First-principles data

[RPBE on r2SCAN+rVV10 geometries] shorted Hf0.5Zr0.5O2-based FeCAP (Pca21 phase, (111) orientation) with Pt(111) electrodes, 6 cation planes thick, ordered alloy, fcc Pt strained to fit the film, abrupt single-domain model, polarization counted from cubic fluorite, with W in place of all the outermost cations and 1 O added for each outermost cation at its top interface, polarized away from the top interface (remark: the same calculation in HSE06 missed its lab check; an electrode reconstructed; sensitive to spin; the film became distorted at an interface): n-type Schottky barrier with polarisation pointing away from the interface = 2.02 eV, φBn at the interface where P points from the film into the electrode = 2.13 eV, Φp (P pointing away from the interface) = 2.11 eV, hole Schottky barrier height with polarization pointing toward the interface = 1.99 eV
[r2SCAN molecular dynamics] pristine aluminum (100) surface, recoil ejection of Al from the surface, Al kicked along the outward surface normal with 12.36 eV, bonded by 12 Al-Al bonds, 2.03 Å beneath the topmost atom, 1.27 nm² supercell, T = 0 K, single trajectory: instantaneous Ek of Al in the surface-normal direction at 118.74 fs = 1.63 eV, instantaneous Ek of Al in the surface-normal direction at 135.32 fs = 1.29 eV
[PBEsol on HSE06 geometries] MgO (Fm-3m, cubic), H-Ti pair (H(i)–Ti(Mg)), charge 0, spin 1/2, about Cs symmetry, nucleus: O with 6 Mg at 2.03 to 2.19 Å and 1 H at 2.04 Å, 3.65 Å from the atom with the most spin: isotropic hyperfine interaction with the oxygen-17 nucleus = 4.74 MHz, anisotropic part b of the ¹⁷O hyperfine interaction (A∥ = a_iso + 2b) = 0.71 MHz, ¹⁷O quadrupolar coupling constant CQ = 0.76 MHz, Voronoi atomic spin population ρ = -0.006 electrons
[r2SCAN on r2SCAN+rVV10 geometries] α-cristobalite SiO2(101) with 2.4 OSiMe3 and 2.4 OH per nm², surface C atom (bonded to 3 H, and to N of the adsorbate; 1.0 Å below the adsorbate-free surface's top heavy atom) beside reacted NH (turned into CH4N (with CH3 from the slab, on Si)), coverage 0.61 per nm² (remark: one of several forms of this termination; other products may be lower): ground-state partial charge on C from Bader analysis = 0.37 e, Bader charge on C in the core-hole state, including the charge of the hole = -0.74 e
[ωB97M-V/C-PCM//B3LYP-D4] reaction of HF with VO(OH)2–OVO(OH)2 (model compound for V2O5) that cleaves the V–O linkage in aqueous solution, explicit solvation by 3 further H2O, 1 mol dm⁻³ etchant, mechanism in which the metal first coordinates the new ligand (remark: this method missed its lab check; the change with temperature is unreliable; the metal has fewer neighbors than in many solids, so may react far more easily than its film; the metal may hold too few waters; ωB97M-V's barriers on metals are below measured ones; forms with a further bridge, which can be much lower, were left out): log10 of the pseudo-first-order Eyring rate constant per bond in s⁻¹ at 80 °C and 1 mol/L etchant = 1.0
[HSE06 on r2SCAN geometries] amorphous In-Ga oxide (In:Ga = 3:1), O atom (bonded to 2 In and 2 Ga; to 2 In and 1 Ga without the defect; 3.87 Å from the defect) at an O vacancy (charge +2; the missing O was bonded to 3 In and 1 Ga; nearest metals In at 2.1 Å, In at 2.2 Å, In at 2.6 Å, Ga at 2.6 Å and In at 3.6 Å) (remark: such values missed their lab check; a learned potential made the glass): ¹⁷O quadrupole coupling constant (C_Q) = 2.76 MHz
[r2SCAN meta-GGA] amorphous Ga-Zn mixed oxide with a molar Ga-to-Zn ratio of 5:1, O atom (bonded to 3 Ga at 1.81 to 2.00 Å), quenched sample no. 8, free of defects (remark: such values missed their lab check; a learned potential made the glass): ¹⁷O quadrupole coupling constant (C_Q) = 5.05 MHz, EFG tensor asymmetry = 0.42
[r2SCAN-D4//ωB97X-D3(BJ)] gaseous Cr(CO)5(PH3), name: pentacarbonyl(phosphine)chromium (remark: not checked against measurements; the double hybrid and the other functionals disagree): vertical ionization potential = 8.19 eV, AIE = 7.95 eV
[PBEsol ΔSCF on r2SCAN+rVV10 geometries] non-crystalline HfO2 carrying 6.7 fluorine atoms per nm² of surface, C atom (bonded to 3 H and Si; one of 3 alike) of intact adsorbed SiMe3Cl, adsorbed at an areal density of 0.84/nm² (remark: its lab check passed, but had no case like this; one small patch, and a learned potential made the glass; the surface is metastable, as it has a lower form): C 1s core-level binding energy (CLBE, from the surface's pre-adsorption vacuum level, aligned to one measured peak) = 290.44 eV
[rev-vdW-DF2] Si/Ti-terminated C54-TiSi2(131) with one Ti atom at 2.8 Å depth replaced by Br, Br relaxes to an off-site position, axes chosen so that a < b < c (remark: this method missed its lab check on pure metals; a host atom moved far off its site; metastable, as a structure with a displaced host atom lies over 1 eV lower; reference state: a host atom moved far off its site; reference state: metastable, as a structure with a displaced host atom lies lower): E_segr from a like site at 4.6 Å depth to this site (negative if exothermic) = -0.30 eV
[r2SCAN+rVV10 with HSE06 band edges] ordered Mg0.75Cd0.25Te (P-43m, cubic), substitutional Co impurity at the Mg site, atomically ordered alloy, growth limit most favourable to defect formation, cobalt and magnesium chemical potentials of 0 and -1.75 eV, respectively, measured from the elements (remark: not converged with the cell's size; not checked against measurements): E_form at the VBM (q = +1) = 0.58 eV
[r2SCAN+rVV10] Nb adatom on Au(111) (remark: the adatom is metastable, as it's lower once it enters or rearranges the surface): shortest distance to an Au atom at the most stable adsorption site = 2.58 Å, adatom height at the lowest-energy site, relative to the outermost atom of the clean surface = 1.74 Å, Bader charge q in the most favorable site = 1.12 e, Hirshfeld spin moment (absolute value) of the adsorbed atom at its global-minimum adsorption site = 2.18 Bohr magnetons
[LAK with a full core hole on r2SCAN geometries] a-In–Ga–Zn–O with cation ratio In:Ga:Zn = 2:1:1, O atom (neighbours Zn at 1.89 Å (which has 4 O), Zn at 1.89 Å (4 O), In at 2.06 Å (5 O)), pristine, quenched model 7, 1 eV broadening, energies calibrated against the measured ZnO peak (remark: not checked against measurements; a learned potential made the glass): oxygen K-edge photoabsorption cross section at peak 1 of 3 = 0.90 Mb, σ_abs at O K-edge peak 2 of 3 = 0.72 Mb, O K-edge absorption cross section at the 3rd of 3 peaks = 0.51 Mb
[HSE06 ΔSCF] amorphous HfO2 on an amorphous InGaZnO4 substrate, Hf atom (bonded to 6 O at 2.03 to 2.22 Å; bonded to the added O; 0.6 Å into the amorphous HfO2 from the interface) at interstitial O (charge -2; 1.1 Å into the amorphous InGaZnO4 from the interface) in a stack (remark: atoms' shifts narrowly missed their lab check; one small model of the interface; includes a wider rearrangement of the stack; atoms move off their sites; the frozen core made Hf's shifts 21% too large in test molecules): ΔBE (Hf 4f, same atom, with defect minus without) = -1.06 eV
[HSE06 hybrid DFT] regular Si-Si bond with added H and Cl near the interface of nitrided SiO2 on Si(001), in the silicon, 1.2 Å away from interface 1 (remark: one site in one model; not checked against measurements): passivation reaction energy (exothermic negative), exchanging atoms with H2 and Cl2 gas molecules, Fermi level at mid-gap of silicon = -0.85 eV, passivation reaction energy (negative if exothermic) from HCl (Fermi level at mid-gap of Si) = 0.13 eV
[HSE06 hybrid DFT] rutile TiO2, substitutional Pd impurity at the Ti site, charge -2, spin 1, about D2h symmetry, nucleus: O with 3 Ti at 1.95 to 1.96 Å, 4.55 Å from the atom with the most spin, mean of 2 alike: smallest-magnitude principal value of the ¹⁷O hyperfine tensor = -0.29 MHz, ¹⁷O A-tensor eigenvalue of intermediate magnitude = -0.47 MHz, oxygen-17 hyperfine interaction tensor eigenvalue farthest from zero = -1.63 MHz, core-polarization contribution to the ¹⁷O isotropic hyperfine coupling constant = -0.01 MHz
[rev-vdW-DF2] bare Ir(111), ordered monolayer of the alkyne C8H6 (R-C≡CH → RCC* + ½ H2, R = phenyl), 3.93 molecules per nm², 2 per cell (remark: this kind of calculation missed its lab check; such tilts were far too large): average tail tilt angle from the surface normal = 20.5 deg
[PBE0-D3(BJ)//ωB97X-D3(BJ)] exchange reaction Al(CH3)2Cl(g) + GeH4(g) → AlH(CH3)Cl(g) + GeH3CH3(g) (remark: not checked against measurements): enthalpy change from reactants to products at 298 K = 21.3 kJ/mol
[HSE06 on r2SCAN geometries] amorphous In-Zn mixed oxide with a molar In-to-Zn ratio of 5:1, Zn atom (bonded to 4 O; 3.44 Å from the defect) at interstitial H (charge -1; as H on metal; nearest metals In at 1.9 Å, In at 2.0 Å, In at 2.9 Å, Zn at 3.1 Å and Zn at 3.4 Å) (remark: such values missed their lab check; a learned potential made the glass; usually not the lowest form at this charge): ⁶⁷Zn quadrupolar coupling constant C_Q = -22.0 MHz
[ωB97M-V/SMD//B3LYP-D4] the aqueous cleavage of the Si-H bond of Si(SiH3)3-H (a cluster model of silicon) by HF, 4 further explicit waters, etchant at 1 mol/L, associative path (remark: this method missed its lab check): gas-phase electronic contribution to the activation free energy at 25 °C = 85.2 kJ/mol, implicit solvation term in ΔG‡ (25 °C) = -43.6 kJ/mol, zero-point energy contribution to the Gibbs free energy of activation at 25 °C = -2.5 kJ/mol, finite-temperature enthalpy correction to the Gibbs free energy barrier (without ZPVE) at 25 °C = 0.6 kJ/mol, −TΔS contribution to ΔG‡ at 25 °C = 52.7 kJ/mol
[r2SCAN+rVV10] pristine nickel (111) substrate, O atom (in C5MoO5; bonded to C; one of 2 alike) of reacted Mo(CO)6 (split into C5MoO5 (on Ni) and CO (on Ni)), adsorbed at an areal density of 1.20/nm² (remark: other products may be lower): internuclear distance of the oxygen-carbon bond = 1.14 Å, vertical distance above the highest heavy atom of the adsorbate-free surface = 4.9 Å
[HSE06 ΔSCF on r2SCAN geometries] a-In–Ga–Zn–O with cation ratio In:Ga:Zn = 2:3:1, Ga atom (neighbours O at 1.81, 1.83, 1.87 and 1.88 Å; nearest metal In at 2.93 Å; 3.88 Å from the defect) at interstitial H (charge +1; as a hydroxyl; nearest metals Ga at 2.3 Å, Ga at 2.6 Å, In at 2.6 Å, In at 3.0 Å and Ga at 3.0 Å) (remark: not checked against measurements; a learned potential made the glass; without the cell's charged background, about 0.2 eV higher per unit of positive charge): Ga 2p core-level shift (CLS) from the mean Ga binding energy in the pristine film = -0.05 eV
[r2SCAN meta-GGA] amorphous In-Ga-Zn oxide (In:Ga:Zn = 3:2:1), O atom (neighbours Ga at 1.91 Å (which has 4 O), In at 2.15 Å (4 O), In at 2.15 Å (6 O), Zn at 2.18 Å (5 O); 3.19 Å from the defect) at an O vacancy with one H 3.1 Å away (charge 0; as H on metal; the missing O was bonded to 2 In and 2 Ga; the metals nearest to the vacant site are Zn at 2.2 Å, In at 2.2 Å, In at 2.3 Å, In at 2.5 Å and Ga at 3.6 Å) (remark: not checked against measurements; a learned potential made the glass; it may ionize in a larger cell; this form is never the stable one in HSE06): one-third of the trace of the ¹⁷O hyperfine tensor = -66.9 MHz, smallest-magnitude principal value of the ¹⁷O hyperfine tensor = -60.1 MHz, ¹⁷O hyperfine tensor eigenvalue of second-largest magnitude = -60.3 MHz, ¹⁷O HFC tensor principal value of greatest magnitude = -80.3 MHz
[TASK] O vacancy with 2 N in place of 2 O beside it near the interface of amorphous Al2O3 on bixbyite In2O3(001), 0.0 Å from interface 1, on the bixbyite In2O3 side (remark: one site in one model; shallow levels aren't counted; involves a charge at which two N have bonded as N2 or its anion; the defect moves or rebonds away from this site; includes a wider rearrangement of the stack; a charge that is stable in HSE06 wasn't tried in r2SCAN): energetically favoured defect charge with the Fermi level at the VB edge of bixbyite-type In2O3 = 6 e
[B3LYP-D4/C-PCM] second transition state of F⁻ attack on the AlN model cluster Al(NH2)2(NH3)-NHAl(NH2)2(NH3) in aqueous solution (Al–N cleavage pathway), 3 further explicit waters, etchant at 1 mol/L, a path on which the metal first binds the new group; at this point: H transfer: Al-N bond distance (bond to the leaving group) = 2.036 Å, absolute value of the imaginary frequency = 1184 cm⁻¹
[PBEsol on r2SCAN+rVV10 geometries] wurtzite Al0.67Sc0.33N(0001) capacitor with short-circuited Mo(110) electrodes, 8 cation planes thick, ordered alloy with zigzag chains of the rarer cation, bcc Mo strained to fit the film, abrupt single-domain model, with 1/3 N added for each outermost cation at its top interface, polarized away from the top interface (remark: not checked against measurements; an electrode reconstructed): Δ(E_CBM − EF) at the top interface relative to the stoichiometric termination = 0.10 eV
[binary-encounter-Bethe (BEB) theory on Hartree-Fock orbitals with an ωB97M-V threshold] gaseous Bi(NH2)3, name: triamidobismuth (remark: this method missed its lab check): peak electron-impact TICS = 12.2 Å²
[HISS] C vacancy with added 4 H near the interface of SiO2 on the polar faces of 4H-SiC, depth 3.8 Å in the 4H-SiC, SiO2 on Si-face (0001), interface 1 (remark: one site in one model; the same calculation in HSE06 missed its lab check): thermodynamic transition level ε(+2/0) relative to the 4H-SiC valence band maximum = 0.88 eV
[PBEsol with a finer k-mesh on r2SCAN+rVV10 geometries] a shorted capacitor of wurtzite Al0.75Y0.25N (0001) between Zr-ended ZrN(111) electrodes, 8 cation planes thick, ordered alloy with zigzag chains of the rarer cation, rock-salt ZrN strained to fit the film, abrupt single-domain model (remark: the same calculation in HSE06 missed its lab check; carriers spilled into the film in r2SCAN+rVV10, so barriers and fields reflect a pinned band edge, not the interface): n-type Schottky barrier with polarisation pointing away from the interface = -0.56 eV, φBn at the interface where P points from the film into the electrode = 1.00 eV, Φp (P pointing away from the interface) = 3.27 eV, hole Schottky barrier height with polarization pointing toward the interface = 1.71 eV
[HISS] ordered Hf0.5Zr0.5O2 (Pc, monoclinic), Hf monovacancy, net spin moment: 1 μB for charge -3, 0 μB for charge -4 (remark: one charge is never the lowest (negative U)): total mass-weighted distortion ΔQ (-3/-4) = 3.43 amu^½ Å, largest atomic displacement between the -3 and -4 charge states = 0.30 Å
[HSE06 on r2SCAN geometries] InP (F-43m) with Ca replacing 3.12% of the In atoms (6.1×10²⁰ cm⁻³), periodic dopant array, charge state q = 0, cell fixed to the undoped r2SCAN+rVV10 lattice, no SOC (remark: this method missed its lab check): band-filling shift of the absorption edge for as many holes in the rigid bands of the dopant-free host = 0.337 eV, optical hole mass with EF shifted rigidly in the undoped host bands to give the same hole count = 0.496 m_0, unscreened plasma frequency ħω_p (rigid-band model of the undoped host, same hole density) = 1.31 eV
[DD-RSH-CAM] 1T-HfS2 (P-3m1), Ni on Hf's site (remark: a charge may not be stable; this method missed its lab check on levels): luminescence band width at 300 K for capture of an electron by the defect with charge -1 = 0.35 eV